Q: What does MACE-MPA-0 (machine-learned potential) give for WMoNbS6 (P1, triclinic) (remark: doubtful: it includes the strain energy of another functional's geometry)?
A: The formation energy referenced to the Cm phases of NbW2S6 and NbMo2S6 is 1.741 meV atom⁻¹.